Simulation summary

| Compound | System | Functional | Remark | Electric quadrupole coupling constant C_Q of the O-17 nucleus [MHz] |
|---|---|---|---|---|
| amorphous In-Ga oxide (In:Ga = 2:1) | O atom (bonded to 2 In and 1 Ga; 2.99 Å from the defect) at an O vacancy holding one H (charge +1; as H on metal; the missing O was bonded to 2 In and 1 Ga; nearest metals In at 1.9 Å, Ga at 2.0 Å, In at 2.5 Å, In at 3.4 Å and In at 3.4 Å) | LAK on r2SCAN geometries | such values missed their lab check; a learned potential made the glass | 3.88 |